DFT results

[harmonic transition-state theory on optB88-vdW//rev-vdW-DF2] *CH3C(CH3)OH → *CH3C(CH2)OH + *H over Co(0001) (remark: the same calculation in rev-vdW-DF2 missed its lab check on barriers): log10 of the forward rate coefficient in s⁻¹ at 200 °C = 8.4, log10 of the forward rate coefficient in s⁻¹ at 300 °C = 9.2, log10 of the forward rate coefficient in s⁻¹ at 400 °C = 9.7, log₁₀(k_−1/s⁻¹), reverse step, per site with θ = 1 for each reacting adsorbate, T = 300 °C = 4.8
[harmonic transition-state theory on r2SCAN+rVV10//rev-vdW-DF2] TiBr2* → TiBr* + Br* on the Si-terminated C54-TiSi2(111) surface (remark: the same calculation in rev-vdW-DF2 missed its lab check on barriers): log10 of the forward rate coefficient in s⁻¹ at 200 °C = 8.2, log10 of the forward rate coefficient in s⁻¹ at 300 °C = 8.9, log10 of the forward rate coefficient in s⁻¹ at 400 °C = 9.4, log₁₀(k_−1/s⁻¹), reverse step, per site with θ = 1 for each reacting adsorbate, T = 300 °C = 10.5
[harmonic transition-state theory on RPBE//rev-vdW-DF2] the reaction AlHF2* → AlHF* + F* on Al-terminated Al3Ti(110): log10 of the forward rate coefficient in s⁻¹ at 200 °C = 7.1, log10 of the forward rate coefficient in s⁻¹ at 300 °C = 8.2, log10 of the forward rate coefficient in s⁻¹ at 400 °C = 8.9, log₁₀(k_−1/s⁻¹), reverse step, per site with θ = 1 for each reacting adsorbate, T = 300 °C = 11.7, reactive sticking coefficient at 300 °C (log10) = 0.0
[harmonic transition-state theory on r2SCAN+rVV10//rev-vdW-DF2] elementary step AlH(CH3)2F* → Al(CH3)2F* + H* on the Al termination of RuAl(100) at 13.0 nm⁻² F precoverage, 1.07 nm² cell (remark: the same calculation in rev-vdW-DF2 missed its lab check on clean surfaces' barriers; the surface itself rearranges; the layer rearranges into a higher form than its reference, and a lower one may exist; no saddle, and the path may rise further): log10 of the forward rate coefficient in s⁻¹ at 200 °C = 5.1, log10 of the forward rate coefficient in s⁻¹ at 300 °C = 6.5, log10 of the forward rate coefficient in s⁻¹ at 400 °C = 7.5
[harmonic transition-state theory on rev-vdW-DF2] the reaction MoOBr2* → MoOBr* + Br* on Si-terminated Mo3Si(110) (remark: this method missed its lab check on barriers): log10 of the forward rate coefficient in s⁻¹ at 200 °C = 10.4, log10 of the forward rate coefficient in s⁻¹ at 300 °C = 10.8, log10 of the forward rate coefficient in s⁻¹ at 400 °C = 11.1, log₁₀(k_−1/s⁻¹), reverse step, per site with θ = 1 for each reacting adsorbate, T = 300 °C = 11.6
[harmonic transition-state theory on optB88-vdW//rev-vdW-DF2] reaction Zn(Me-amd)(C2H5)* → Zn(Me-amd)* + C2H5* on Ir(111), Me-amd: N,N'-dimethylacetamidinate (remark: the same calculation in rev-vdW-DF2 missed its lab check on barriers; an earlier saddle may be higher): log10 of the forward rate coefficient in s⁻¹ at 200 °C = 9.2, log10 of the forward rate coefficient in s⁻¹ at 300 °C = 9.8, log10 of the forward rate coefficient in s⁻¹ at 400 °C = 10.2, log₁₀(k_−1/s⁻¹), reverse step, per site with θ = 1 for each reacting adsorbate, T = 300 °C = 5.4, reactive sticking coefficient at 300 °C (log10) = 0.0
[harmonic transition-state theory on RPBE//rev-vdW-DF2] the reaction CoH(PF3)4* → CoH(PF3)3* + PF3* on Si-terminated CoSi2(111) (remark: the reactant is unbound in this method, so this means little): log10 of the forward rate coefficient in s⁻¹ at 200 °C = -4.8, log10 of the forward rate coefficient in s⁻¹ at 300 °C = -1.5, log10 of the forward rate coefficient in s⁻¹ at 400 °C = 0.8
[harmonic transition-state theory on r2SCAN+rVV10//rev-vdW-DF2] dissociation of adsorbed SiH3F into SiH2F* and H* on Si-terminated NbSi2(10-12) (remark: the same calculation in rev-vdW-DF2 missed its lab check on barriers): log10 of the forward rate coefficient in s⁻¹ at 200 °C = 12.9, log10 of the forward rate coefficient in s⁻¹ at 300 °C = 13.0, log10 of the forward rate coefficient in s⁻¹ at 400 °C = 13.0, log₁₀(k_−1/s⁻¹), reverse step, per site with θ = 1 for each reacting adsorbate, T = 300 °C = 9.1, reactive sticking coefficient at 300 °C (log10) = 0.0
[harmonic transition-state theory on rev-vdW-DF2] the reaction Rh(C2H4)2(acac)* → Rh(C2H4)2* + acac* on Rh(211), acac: acetylacetonate (remark: this method missed its lab check on barriers): log10 of the forward rate coefficient in s⁻¹ at 200 °C = 9.8, log10 of the forward rate coefficient in s⁻¹ at 300 °C = 10.6, log10 of the forward rate coefficient in s⁻¹ at 400 °C = 11.2, reactive sticking coefficient at 300 °C (log10) = 0.0
[harmonic transition-state theory on optB88-vdW//rev-vdW-DF2] the reaction TiF2* + H* → TiF* + HF* on Si/Ti-terminated Ti5Si3(0001) (remark: the same calculation in rev-vdW-DF2 missed its lab check on barriers; the program warned about an electronic state): log10 of the forward rate coefficient in s⁻¹ per surface site at 200 °C, for unit coverages of the reactants = -19.9, log10 of the forward rate coefficient in s⁻¹ per surface site at 300 °C, for unit coverages of the reactants = -14.0, log10 of the forward rate coefficient in s⁻¹ per surface site at 400 °C, for unit coverages of the reactants = -9.9, log₁₀(k_−1/s⁻¹), reverse step, per site with θ = 1 for each reacting adsorbate, T = 300 °C = 12.9
[harmonic transition-state theory on rev-vdW-DF2] decomposition of adsorbed CHNH to adsorbed CH and adsorbed NH on Al/Sc-terminated Al3Sc(111) (remark: this method missed its lab check on barriers): log10 of the forward rate coefficient in s⁻¹ at 200 °C = 5.9, log10 of the forward rate coefficient in s⁻¹ at 300 °C = 7.2, log10 of the forward rate coefficient in s⁻¹ at 400 °C = 8.1, log₁₀(k_−1/s⁻¹), reverse step, per site with θ = 1 for each reacting adsorbate, T = 300 °C = -0.5
[harmonic transition-state theory on rev-vdW-DF2] reaction RuO(PhEt)* → RuO* + PhEt* on Ru(10-11), PhEt: ethylbenzene (remark: this method missed its lab check on barriers): log10 of the forward rate coefficient in s⁻¹ at 200 °C = 9.8, log10 of the forward rate coefficient in s⁻¹ at 300 °C = 10.3, log10 of the forward rate coefficient in s⁻¹ at 400 °C = 10.7, log₁₀(k_−1/s⁻¹), reverse step, per site with θ = 1 for each reacting adsorbate, T = 300 °C = 8.0